With LAK on r2SCAN geometries, we obtain for a Ga atom (bonded to 4 O; 3.01 Å from the defect) at interstitial H (charge -1; as H on metal; nearest metals In at 1.8 Å, In at 2.8 Å, Ga at 3.0 Å, Zn at 3.2 Å and In at 3.3 Å) in amorphous InGaZnO4 with a low mass density of 5.24 g cm⁻³ (remark: such values missed their lab check; a learned potential made the glass; usually not the lowest form at this charge; includes a lasting rearrangement of the glass) a ⁷¹Ga quadrupole coupling constant (C_Q) of -20.8 MHz.